According to DFT-r2SCAN, V6O13 (space group Fmmm) has a density of 3.97 g/cc, an energy relative to competing phases of 11 meV per atom, a cohesion energy of 6.00 eV atom⁻¹ and a total DOS at the Fermi energy of 0.28 per eV per atom. When V6O13 (C2/m) is measured, the density is 3.91 g/cm³.
At the r²SCAN+rVV10 level, MgLiSb (space group P6$_3$mc) shows an atomic volume of 24.0 Å³ per atom.
At the DFT-r2SCAN level, VK$_2$S$_2$F (space group P-3m1) shows a density of 2.92 g/cc, an energy relative to competing phases of 34 meV per atom and a cohesion energy of 4.05 eV atom⁻¹.
According to DFT-r2SCAN, NiSc$_4$Te (space group P2$_1$/m) has a shear modulus of elasticity of 38 GPa and a modulus of elasticity of 99 GPa.